First-principles data

| compound | system | functional | remark | result |
|---|---|---|---|---|
| reaction in which OH⁻ cleaves the Nb–N bond of NbO(OH)2-NHNbO(OH)2, a model fragment of an oxidised niobium nitride surface, in an aqueous medium | 3 additional explicit water molecules, 1 M etchant, hydrolysis | PBE0-D3(BJ)/SMD//B3LYP-D4 | this method missed its lab check; the metal has fewer neighbors than in many solids, so may react far more easily than its film; the metal may hold too few waters; ωB97M-V's barriers on metals are below measured ones; forms with a further bridge, which can be much lower, were left out | Gibbs free energy barrier at 25 °C (largest rise from the reactants or any preceding minimum) 44.7 kJ mol⁻¹; log10 of the pseudo-first-order Eyring rate constant per bond in s⁻¹ at 25 °C and 1 mol/L etchant 5.0 |
| Mo(110) slab with a p(2×1) array of O adatoms in threefold-coordinated hollows (½ monolayer) | C atom (bonded to 3 F and C; one of 2 alike) of intact adsorbed hexafluoroacetylacetone (enol), surface coverage 0.89 nm⁻² | PBEsol ΔSCF on r²SCAN+rVV10 geometries | its lab check passed, but had no case like this; at best metastable, as a reacted form is lower | C 1s BE (vs. EF, one-point calibration to experiment) 291.49 eV |
| NH2 adsorbed on Ru(0001), with a quarter layer of O in hcp hollows (2×2) | coverage 0.99 per nm², intact | rev-vdW-DF2 | - | min. d(N–Ru), adsorbate N to surface Ru 2.08 Å |
| gaseous iodoethane (EtI) | C atom (bonded to 2 H, C and I), isolated molecule | r²SCAN ΔSCF on r²SCAN+rVV10 geometries | - | carbon 1s ionisation energy referred to the vacuum level and calibrated against one measured line 291.64 eV; C 1s binding energy shift relative to C bonded to 4 H in gas-phase CH4 0.79 eV; initial-state contribution to the C 1s core-level shift relative to C bonded to 4 H in gas-phase CH4 2.06 eV; electronic relaxation part of the carbon 1s XPS shift, referenced to C attached to 4 H in CH4 vapour -1.27 eV |
| InGaZnO4 in the amorphous state | O atom (bonded to 1 In, 1 Ga and 1 Zn; 1.75 Å from the defect) at an O vacancy holding two H (charge 0; as one H on metal and a hydroxyl; the missing O was bonded to 3 In; nearest metals In at 2.0 Å, In at 2.1 Å, In at 2.3 Å, Zn at 3.0 Å and Zn at 3.2 Å) | HSE06 on r²SCAN geometries | such values missed their lab check; a learned potential made the glass; it may ionize in a larger cell; includes a lasting rearrangement of the glass | ¹⁷O C_Q 4.11 MHz |
| amorphous In-Ga-Zn-O (In:Ga:Zn = 3:1:2) | In atom (neighbours O at 2.10, 2.10, 2.10, 2.13 and 2.24 Å; nearest metal Zn at 3.10 Å; 4.71 Å from the defect) at an O vacancy (charge +1; the missing O was bonded to 2 In and 1 Ga; nearest metals Ga at 1.7 Å, In at 2.1 Å, In at 2.4 Å, Ga at 3.4 Å and Zn at 3.5 Å) | r2SCAN | not checked against measurements; a learned potential made the glass; this method's Ga and In couplings were 30 to 70% too small in two measured radicals; the isotropic part lacks core polarization; this form is never the stable one in HSE06 | Fermi contact term for ¹¹⁵In 119 MHz; ¹¹⁵In A-tensor principal value (smallest by absolute value) 114 MHz; ¹¹⁵In hyperfine coupling tensor principal component (intermediate in magnitude) 114 MHz; ¹¹⁵In hyperfine interaction along the principal axis of strongest coupling 128 MHz |
| free pair of neutral iron and tin atoms | lowest-lying state found, central collision (b = 0), energy in the centre-of-mass frame | scalar-relativistic r²SCAN | not checked against measurements | r_min at 1000 eV 0.613 Å; r_min at 3000 eV 0.4392 Å |
| single Ir atom on freestanding pristine monolayer 1T-SnS2 | - | r²SCAN+rVV10 | not checked against measurements | activation energy for penetration of the sheet from the site where it lands 1.79 eV |
| an adlayer of CH3C on Al/Ni-terminated NiAl(110) | 0.94 nm² cell | rev-vdW-DF2 | not checked against measurements | mean energy of formation per adsorbate from CH4(g) and H2(g) at 1.1 per nm² 2.10 eV; mean energy of formation per adsorbate from CH4(g) and H2(g) at 2.1 per nm² 2.12 eV; mean energy of formation per adsorbate from CH4(g) and H2(g) at 3.2 per nm² 2.15 eV; mean energy of formation per adsorbate from CH4(g) and H2(g) at 4.3 per nm² 2.20 eV; mean energy of formation per adsorbate from CH4(g) and H2(g) at 5.3 per nm² 2.18 eV; mean energy of formation per adsorbate from CH4(g) and H2(g) at 6.4 per nm² 2.20 eV |
| monoclinic HfO2(001) on amorphous SiO2 | Si atom (bonded to 3 O at 1.70 to 1.75 Å and 1 Hf at 2.90 Å; 1.4 Å from the defect's centre; 0.6 Å into the amorphous SiO2 from the interface) at an O vacancy (charge -1; spin moment 1 μB; 0.2 Å into the monoclinic HfO2 from the interface) in a stack | PBEsol ΔSCF on HSE06 geometries | atoms' shifts narrowly missed their lab check; one small model of the interface; the mean of any spin-split line; the frozen core made Si's shifts 12% too large in test molecules | Si 2p BE shift vs. the same atom without the defect -1.88 eV |
| gas-phase dissociative ionization e⁻ + InHMeCl → InMeCl⁺ + H + 2 e⁻ | - | B2GP-PLYP-D3(BJ)//ωB97X-D3(BJ) | not checked against measurements | thermochemical threshold Eth(0 K) 9.70 eV |
| CH3* → CH2* + H* on the Al-terminated RuAl(100) surface | - | RPBE//rev-vdW-DF2 | - | ETS − EIS, with the adsorbed reactant as initial state 2.09 eV |
| the gas-phase reaction Al(C2H5)2(acac) → Al(CH3C(O)CHC(CH2)O)(C2H5) + C2H6 | acac: acetylacetonate | r²SCAN+rVV10//PBE0-D3(BJ) | not checked against measurements | molar enthalpy of reaction at 298 K 100.4 kJ mol⁻¹ |
| the reaction CHCHC* → C2H2* + C* on Si-terminated hexagonal MoSi2(10-11) | - | RPBE//rev-vdW-DF2 | the saddle has no imaginary mode on a rigid slab; the barrier may be too low, as DFT didn't follow the whole path | ETS − EIS, with the adsorbed reactant as initial state 1.81 eV |
| gas-phase reaction MoO2I2 + NH3 → MoO2I(NH2) + HI | - | CCSD(T)//PBE0-D3(BJ) | not checked against measurements | reaction enthalpy change, ΔH_rxn (298 K) 50.2 kJ mol⁻¹ |
| disordered RuO2/Ru(0001) with 3.8 OH nm⁻², a stand-in for ruthenium's native oxide | reaction MoCl5 → MoCl4* + Cl* at a full inhibitor layer of (dimethylamino)trimethylsilane (bound by SiMe3(NMe2) + H* → SiC3H9* + C2H7N; 2.5 per nm²), lateral cell area 1.57 nm², under 10 Pa of gas | transition-state theory on r²SCAN+rVV10 | not checked against measurements; one patch of a glass that a learned potential made; the product can fall back, so it assumes a further step that takes 1 s; the top may be a constrained point on the way into the layer; with estimated vibrations | log₁₀ of the net reaction rate per surface site (s⁻¹) at 250 °C, side reactions ignored -9.8; log₁₀ of the net reaction rate per surface site (s⁻¹) at 400 °C, side reactions ignored -10.9; log₁₀ of the net reaction rate per surface site (s⁻¹) at 550 °C, side reactions ignored -11.5 |
| C–C scission C2(a) → 2 C(a) on the Cu(111) slab | - | harmonic transition-state theory on optB88-vdW//rev-vdW-DF2 | the same calculation in rev-vdW-DF2 missed its lab check on barriers; only an estimate, as no saddle converged | log10 k_fwd (s⁻¹) at 200 °C -20.9; log10 k_fwd (s⁻¹) at 300 °C -15.0; log10 k_fwd (s⁻¹) at 400 °C -10.8 |
| monoclinic gallium(III) oxide | substitutional F impurity at the O site, charge +1, on the O site with 3 Ga at 1.84 to 1.94 Å, atom: Ga with 3 O at 1.80 to 1.82 Å and 1 F at 1.93 Å, 1.9 Å from the defect | r2SCAN | - | ground-state Bader charge of Ga 1.94 e; change in Ga Bader charge relative to the perfect crystal 0.03 e |
| amorphous In-Ga-Zn-O (In:Ga:Zn = 2:1:1) | O atom (bonded to 2 In and 1 Ga at 1.83 to 2.21 Å), quenched, defect-free, sample ID 5 | r²SCAN with semicore states | such values missed their lab check; a learned potential made the glass | ¹⁷O C_Q 5.10 MHz |
| the first transition state in the aqueous cleavage of the Si-H bond of SiHF2-H by HF | 3 further explicit waters, etchant at 1 mol/L, associative path; at this point: Si-F forms and 2 H transfers | ωB97M-V/SMD//B3LYP-D4 | - | Wiberg bond index of the Si–H bond to the leaving group 0.89; charge of the central Si in Knizia's intrinsic atomic orbital scheme 1.50 e; IAO charge q(H) of the leaving atom -0.19 e; Wiberg bond order (WBO) of the forming silicon–fluorine bond 0.12 |
| a-InGaO (In:Ga = 1:2) | O atom (bonded to 1 In and 2 Ga; 2.90 Å from the defect) at an O vacancy (charge 0; the missing O was bonded to 2 In and 2 Ga; nearest metals Ga at 1.8 Å, In at 1.8 Å, Ga at 2.2 Å, In at 2.8 Å and Ga at 3.5 Å) | LAK on r²SCAN geometries | such values missed their lab check; a learned potential made the glass; includes a lasting rearrangement of the glass | ¹⁷O C_Q 4.95 MHz |
| free pair of neutral lithium and cesium atoms | lowest electronic state found, relative to the separated-atom limit | scalar-relativistic r²SCAN | not checked against measurements | interatomic potential energy U(r) at r = 2.4 Å 0.883 eV; interatomic potential energy U(r) at r = 2.6 Å 0.419 eV; interatomic potential energy U(r) at r = 2.8 Å 0.066 eV; interatomic potential energy U(r) at r = 3 Å -0.191 eV |
| pristine m-HfO2(001) | ordered monolayer of the carboxylic acid C3H6O2 (R-COOH → RCOO* + H*, R = ethyl, H* on a surface anion), molecules packed at 3.79 per nm², 1 to a cell | optB88-vdW on rev-vdW-DF2 geometries | this kind of calculation missed its lab check; such changes were mostly too negative; includes a rearrangement of the surface | WF shift vs. uncoated substrate (flat-band vacuum-level step) -1.95 eV |
| free pair of neutral indium and iodine atoms | lowest electronic state found, relative to the separated-atom limit | scalar-relativistic r²SCAN | not checked against measurements | interatomic potential energy U(r) at r = 1.4 Å 54.42 eV; interatomic potential energy U(r) at r = 1.5 Å 36.24 eV; interatomic potential energy U(r) at r = 1.6 Å 23.88 eV; interatomic potential energy U(r) at r = 1.8 Å 9.328 eV; interatomic potential energy U(r) at r = 2 Å 2.143 eV; interatomic potential energy U(r) at r = 2.2 Å -1.358 eV |